DFT-r2SCAN gives a neutral La vacancy in La4FeSb2S10 (Pbcm) (site 4d at 0.19 0.62 0.25, La-rich) a formation energy of 5.61 eV. DFT-r2SCAN gives a neutral vacant Mn site in orthorhombic Mn-Pd compound Mn3Pd5 (Cmmm, orthorhombic) (under Mn-rich growth conditions, 2a site at x = 0, y = 0, z = 0) a formation energy of 2.40 eV.